compound, system, functional, remark, result
OH-terminated amorphous SiO2 (4.1 OH nm⁻²), "tetrakis(dimethylamido)hafnium adsorbed on a full inhibitor layer of butyltrihydroxysilane (bound by Si(nBu)(OH)3 + H* → SiC4H11O2* + H2O; 2.8 per nm²), 1.45 nm² surface unit cell", transition-state theory on optB88-vdW//r2SCAN+rVV10, not checked against measurements; one patch of a glass that a learned potential made; the slab has a lower form; with estimated vibrations, Arrhenius activation energy of molecular desorption at 250 °C 1.53 eV; log10(k_des/s⁻¹) for molecular desorption at 150 °C 4.0; log10(k_des/s⁻¹) for molecular desorption at 250 °C 7.5; log10(k_des/s⁻¹) for molecular desorption at 350 °C 9.9
amorphous Si3N4 with 4.3 NH2 and 4.3 NH per nm², "MoO2Cl2 adsorbed on a full inhibitor layer of benzotriazole (bound by benzotriazole + NH2* → C6H4N3* + NH3; 3.4 per nm²), 1.16 nm² cell", transition-state theory on ωB97M-V//r2SCAN+rVV10, not checked against measurements; one patch of a glass that a learned potential made; the slab has a lower form; with estimated vibrations, Arrhenius activation energy of molecular desorption at 400 °C 0.88 eV; log10(k_des/s⁻¹) for molecular desorption at 250 °C 9.2; log10(k_des/s⁻¹) for molecular desorption at 400 °C 11.1; log10(k_des/s⁻¹) for molecular desorption at 550 °C 12.3